Simulation summary

GaBNP in P3m1 (-1.2% biaxial strain in the (0001) plane) was studied in LAK, where its effective mass of electrons equals 0.24 m0.

ordered CsPbI2.5Br0.5 in Amm2 was studied in AM05, where its effective mass of electrons equals 0.18 m0.

ordered Ba0.25Sr0.5Ca0.25S in P2/m was studied in DFT-PBEsol (remark: doubtful), where its effective mass of electrons equals 0.41 m0.

Within r2SCAN+D3(BJ), Cd3HgZn2Se6 in P3m1 is found to have an effective mass of electrons of 0.08 m0.

Within DFT-r2SCAN, SrCa2NSb in P4/mmm is found to have an effective mass of electrons of 0.20 m0.

ordered BaAl1.5Ga0.5Se4 in Pm was studied in DFT-PBEsol, where its effective mass of electrons equals 0.50 m0.

Within DFT-r2SCAN, CdSc2SeTe3 in P1 (remark: doubtful) is found to have an effective mass of electrons of 0.62 m0.

LuTaSe4 in P2/c was studied in DFT-r2SCAN, where its effective mass of electrons equals 1.22 m0.

Ca2SCl2 in P-3m1 was studied in r2SCAN+rVV10, where its effective mass of electrons equals 0.65 m0.

Na2InRhCl6 in R3 was studied in r2SCAN+D3(BJ), where its effective mass of electrons equals 0.80 m0.

Within TASK, Au3TeSe3Br in R3m is found to have an effective mass of electrons of 0.56 m0.

Within HISS+SOC, SrCu2Se2 in P-3m1 is found to have an effective mass of electrons of 0.17 m0.